First-principles data

reaction Ni(CO)4* → Ni(CO)3* + CO* on Ni-terminated δ-Ni2Si(100) (axes b < a < c) precovered with 4.8 I per nm², simulation cell of 1.05 nm² in the surface plane by harmonic transition-state theory on rev-vdW-DF2 (remark: this method missed its lab check on clean surfaces' barriers; the layer rearranges into a higher form than its reference, and a lower one may exist; it may split as it lands; the saddle has no imaginary mode on a rigid slab; may be too fast, as any rise to the separated fragments isn't counted) → log10 of the forward rate constant in s⁻¹ at 200 °C 12.0, log10 of the forward rate constant in s⁻¹ at 300 °C 12.1, log10 of the forward rate constant in s⁻¹ at 400 °C 12.2
a-GeSe₂, one He atom, most stable site in a single supercell, center 3.35 Å from the nearest unperturbed host atom, shortest guest–host distance d(He–Se) = 3.37 Å, static by r²SCAN+rVV10 (remark: a learned potential made the glass) → largest harmonic wavenumber of the guest species with the host immobilized 130 cm⁻¹, 2nd highest harmonic normal-mode frequency of the gas species with the glass network fixed 90 cm⁻¹, ω_harm of the guest (3rd highest mode, fixed host) 70 cm⁻¹
ScAl7N8 (Cm), Sr on Sc's site, an ordered alloy, with the pure elements as reservoirs by rev-vdW-DF2 with HSE06 band edges (remark: not converged with the cell's size; not checked against measurements) → energy of defect formation with the Fermi level at the gap centre 4.97 eV, preferred defect charge q with the electron chemical potential at mid-gap -1 e
a single Mg adatom on bare AlN(10-10) by transition-state theory on PBEsol with r²SCAN+rVV10's prefactor (remark: the same calculation in r2SCAN+rVV10 missed its lab check on barriers) → hop frequency per pathway in the second easiest direction at 25 °C 0.087 s⁻¹, hop frequency per pathway in the second easiest direction at 100 °C 73 s⁻¹, hop frequency per pathway in the second easiest direction at 250 °C 160000 s⁻¹, hop frequency per pathway in the second easiest direction at 400 °C 1.2e+07 s⁻¹
adsorbed Al(CH₃CH(CH₂)CH₃)Cl on NiAl(100) with Al termination by rev-vdW-DF2 → ΔWF on adsorption, 1.0 nm² per adsorbate -0.04 eV, highest-frequency harmonic mode of the adsorbate 2998 cm⁻¹
rock salt magnesium monoxide, nearest-neighbor Li_Mg–V_O pair, charge 0, spin 1/2, about C4v symmetry, nucleus: O with 6 Mg at 2.09 to 2.13 Å, 3.67 Å from the atom with the most spin, mean of 4 alike by HSE → a_iso(¹⁷O) -15.3 MHz, axial component of the ¹⁷O hyperfine tensor, (A∥ − A_iso)/2 -2.83 MHz, nuclear quadrupole coupling constant of ¹⁷O -0.56 MHz, electric field gradient asymmetry parameter 0.79, N↑ − N↓ in the atom's Voronoi cell 0.018 electrons, s-projected spin magnetization within the atom's PAW sphere 0.002 electrons
amorphous multicomponent oxide with In, Ga and Zn cations in a mole ratio of 2:1:3, O atom (of a hydroxyl; neighbours Zn at 2.03 Å (which has 4 O), In at 2.16 Å (5 O), In at 2.41 Å (6 O); H at 1.019 Å; 1.02 Å from the defect) at interstitial H (charge +1; as a hydroxyl; nearest metals Zn at 2.4 Å, Zn at 2.4 Å, In at 2.7 Å, In at 2.8 Å and In at 2.8 Å), broadened by 1 eV, energy scale aligned to the experimental peak of ZnO by r²SCAN with half a core hole (remark: such values missed their lab check; a learned potential made the glass) → leading-edge position of the O K-edge XAS at σ_abs = 0.25 Mb 532.51 eV, center of mass of the O K-edge XAS spectrum between 528 and 548 eV 540.07 eV, location of the 1st of 2 maxima in the O K-edge absorption cross-section 535.0 eV, energy of the 2nd of 2 peaks in the O K-edge XANES 541.6 eV
amorphous Ga-Zn oxide (Ga:Zn = 5:1), O atom (neighbours Ga at 1.80 Å (which has 4 O), Ga at 1.83 Å (5 O), Zn at 2.07 Å (4 O)), defect-free, quenched sample 4, 1 eV broadening, energy scale calibrated to ZnO's measured peak by r²SCAN with a full core hole (remark: not checked against measurements; a learned potential made the glass) → O K-edge XANES peak height (absolute cross section, peak 1 of 3) 1.02 Mb, σ_abs at O K-edge peak 2 of 3 0.82 Mb, peak absorption cross section σ_peak at the oxygen K edge (3rd peak out of 3) 0.43 Mb
amorphous HfOF₂, reaction HfBr3* + F* + HBr(g) → HfBr4* + HF(g) at a top Hf atom (originally bonded to 6 F), lateral cell area of 1.39 nm² by r²SCAN+rVV10 (remark: not checked against measurements; a state may be metastable; one site of one small amorphous model) → energy of reaction for ligand uptake 0.67 eV
CH₃I adsorbed on a Si-terminated ZrSi₂(021) slab (axes c < a < b) by detailed balance with unit sticking on r²SCAN+rVV10//rev-vdW-DF2 (remark: the same calculation in rev-vdW-DF2 missed its lab check on binding energies) → base-10 logarithm of the desorption rate constant in s⁻¹ at 200 °C 8.0, base-10 logarithm of the desorption rate constant in s⁻¹ at 300 °C 9.2, base-10 logarithm of the desorption rate constant in s⁻¹ at 400 °C 10.0
(1̄11)-oriented monoclinic HfO₂ after surface hydroxylation (2.3 × 10¹⁴ terminal and 2.3 × 10¹⁴ bridging OH groups/cm²), C atom (in C6H17HfN3; bonded to 3 H and N; one of 5 alike) of the adsorbed product of the step O-Hf(NMe2)3* + O → O-Hf(NMe2)2(NMeCH2)* + OH (earlier: Hf(NMe2)4 binds at O-H and loses NMe2 as HNMe2), adsorbed at a surface density of 0.76 × 10¹⁴ per cm² by r²SCAN+rVV10 (remark: the product may have lower forms) → length of the shortest carbon–hydrogen bond 1.09 Å, longest C–H bond 1.10 Å, C–N bond length 1.45 Å, height z (z = 0 at the top heavy atom of the adsorbate-free surface) 4.0 Å
HfZrO4 (Pc), C on O's site next to Y on Zr's site, polar orthorhombic phase, Hf and Zr in alternate (001) planes, charge 0, spin 1/2, on the O site with 2 Hf and 1 Zr at a mean 2.11 Å, about C1 symmetry, nucleus: Zr with 7 O at 2.00 to 2.27 Å and 1 C at 2.73 Å, 2.73 Å from the atom with the most spin by r²SCAN on HSE06 geometries (remark: this charge is never the stable one; the isotropic part is numerically unsure by about 3 MHz; the isotropic part lacks core polarization; in a test radical the isotropic part was over 25% off the all-electron value) → isotropic hyperfine parameter a for zirconium-91 5.33 MHz
CHCHCHC(ads) → CCHCHC(ads) + H(ads) on the Rh(100) surface by harmonic transition-state theory on optB88-vdW//rev-vdW-DF2 (remark: the same calculation in rev-vdW-DF2 missed its lab check on barriers) → log10 of the forward rate constant in s⁻¹ at 200 °C 10.3, log10 of the forward rate constant in s⁻¹ at 300 °C 10.8, log10 of the forward rate constant in s⁻¹ at 400 °C 11.3, base-10 logarithm of the per-site reverse rate constant in s⁻¹ at 300 °C and unit coverages 6.7
Ag substituting for Al at the (112)[1-10] symmetric tilt grain boundary in θ-CuAl2, one solute atom per 0.83 nm² by r²SCAN (remark: not checked against measurements) → segregation energy at the most stable site, relative to a substitutional site in bulk CuAl₂ (negative = favorable segregation) -0.56 eV
bixbyite diindium trioxide (Ia3̄), nearest-neighbor Mo_In–V_In pair, charge +1, spin 1/2, on the In site with 6 O at a mean 2.18 Å and the In site with 6 O at a mean 2.19 Å, about C1 symmetry, nucleus: In with 6 O at 2.11 to 2.22 Å, 2.16 Å from the atom with the most spin by HSE (remark: this charge is never the stable one; the isotropic part lacks core polarization) → isotropic hyperfine coupling constant a_iso for ¹¹⁵In -123 MHz, axial hyperfine parameter b for indium-115 (with A∥ = a + 2b) -2.01 MHz
InAlP₂ (space group P-4m2) with 12.5% of the Al atoms replaced by Ge (1.4×10²¹ cm⁻³), ordered alloy, neutral dopants in a periodic supercell, undoped r2SCAN lattice parameters, without SOC by LAK on r²SCAN geometries (remark: not checked against measurements) → computed mean energy of the majority-spin Ge s level in the gap above the valence band edge 1.77 eV, computed minimum energy of the majority-spin Ge s impurity band in the band gap, measured from the valence-band edge 1.54 eV, computed top of the spin-majority Ge s states within the gap relative to the valence band maximum 1.88 eV, fractional occupation of the majority-spin Ge s level within the gap 99 %, fraction of the majority-spin Ge s in-gap state localized on Ge 29 %
cobalt diffusion along the CSL heterointerface of Cu(111) and O-terminated low-quartz SiO₂(0001), 4:1 lattice match, 0° rotation, strains of 2.8% and 2.8% in SiO₂ by RPBE (remark: the same calculation in r2SCAN missed its lab check; an idealized interface) → Co–V pair migration energy along [1̄01] (Cu sites) 1.01 eV, Co–V pair migration energy along [12̄1] (Cu sites) 1.01 eV, Em^[12̄1] (Co interstitial/interstitialcy) 0.61 eV
2H-phase WS₂ (P63/mmc) with 2.08% I-for-S substitution (dopant concentration 7.7×10²⁰ cm⁻³), bulk layered structure, periodically repeated neutral impurities, r2SCAN+rVV10 lattice of the pure host, spin-orbit coupling not included by TASK on r²SCAN+rVV10 geometries (remark: not checked against measurements; its carriers are neither clearly free nor bound) → energy change from undoped to doped crystal for the lowest majority-spin sublevel of the conduction band minimum -0.299 eV, spectral weight of the lowest sublevel of the split conduction band edge (majority spin) 27 %, 2nd-lowest majority-spin CBM sublevel shift (doped minus undoped) -0.069 eV, spectral weight of the second-lowest CBM-derived level (majority spin) 35 %, third-lowest conduction band edge sublevel shift on doping (majority spin) -0.003 eV, percentage spectral weight of the third-lowest split CBM level, majority-spin channel 24 %
intermetallic OsAl (Pm3̄m), Pd diffusion via vacancies, occupying the Os lattice site, associated with a missing Os atom by r²SCAN → palladium Bader net charge in the minimum-energy state -1.51 e, μ(Pd) in the lowest-energy state 0 μ_B, defect relaxation volume in the ground state -0.6 Å³, closest Pd-Al contact in the lowest-energy structure 2.63 Å, closest Pd-Os contact in the lowest-energy structure 2.97 Å
A-type lanthanum sesquioxide, nearest-neighbor Al_La–V_O pair, charge -2, spin 1, on the O site with 4 La at a mean 2.39 Å, about C1 symmetry, nucleus: La with 7 O at 2.32 to 2.78 Å, 3.84 Å from the atom with the most spin by DD-PBE0 on HSE06 geometries (remark: the ground state is unsure; probably depends on the cell's size) → N↑ − N↓ in the atom's Voronoi cell 0.010 electrons
indium aluminum phosphide InAl₃P₄ (P4̄3m), point defect Ni_In, ordered phase of the alloy by HSE → shortest Ni–P separation, defect charge 0 2.31 Å, magnitude of the Ni displacement from its lattice site for defect charge 0 0.01 Å, shortest Ni–P separation, defect charge -1 2.34 Å, magnitude of the Ni displacement from its lattice site for defect charge -1 0.11 Å, shortest Ni–P separation, defect charge -2 2.32 Å, magnitude of the Ni displacement from its lattice site for defect charge -2 0.05 Å
α-cristobalite SiO₂(101) slab with 4.9 single Si–OH groups per square nanometer of surface, reaction O-SiCl3* + H2 → O-SiHCl2* + HCl (co-reactant's ligand exchange; following O-H* + SiCl4 → O-SiCl3* + HCl; the grafted Si is bonded to one O of the surface), periodic cell with a 1.63 nm² cross section by HSE06-D3(BJ)//r²SCAN+rVV10 (remark: not checked against measurements) → adsorption energy E_ads of the reactant (negative = exothermic) -0.09 eV, reaction energy from separated reactants to separated products 0.84 eV, ΔE_rxn (separated reactants → separated products, best site found) 0.79 eV, energy of reaction with all products still adsorbed, relative to the isolated reactants 0.59 eV, gaseous product desorption energy 0.25 eV
an O vacancy near the interface of Al2O3 on GaN(0001), 1.1 Å into the amorphous Al2O3 from interface 1, the Ga face, (0001), of GaN against Al2O3 by TASK (remark: one site in one model; includes a wider rearrangement of the stack; a lower structure may be missing; the same calculation in HSE06 missed its lab check) → Fermi level position above the GaN VBM where the stable charge state changes between +2 and 0 1.77 eV
Si–H bond-breaking reaction of the model silicon cluster SiH(SiH₃)(OH)-H with water in the aqueous phase, in neat water with 3 additional explicit waters, associative route by LC-ωPBE-D3(BJ)/SMD//B3LYP-D4 (remark: this method missed its lab check) → relative Gibbs energy of the pre-reactive complex (25 °C, separated reactants as zero) 15.4 kJ mol⁻¹, ΔG of the adduct intermediate with respect to the separate reactants at 25 °C 94.1 kJ mol⁻¹, Gibbs energy change from the separated reactants to transition state 2 (Si–H bond scission accompanied by hydrogen transfer) at 25 °C 106.8 kJ mol⁻¹, product-complex free energy at 25 °C, referenced to the free reactants -68.4 kJ mol⁻¹